Simulation summary

CH<sub>3</sub>CH<sub>2</sub>OH* dissociation to CH<sub>3</sub>CHOH* + H* on F/Mo(110) with 10.7 F atoms/nm², in-plane cell area 1.12 nm²
functional: harmonic transition-state theory on optB88-vdW//rev-vdW-DF2
remark: the same calculation in rev-vdW-DF2 missed its lab check on clean surfaces' barriers; the layer rearranges into a higher form than its reference, and a lower one may exist; the layer has a lower arrangement that the search missed; the barrier may be too high, as the path starts above the reactants' lowest state
log10 k<sub>b</sub> (s⁻¹ per site, unit coverages) at 300 °C: 4.7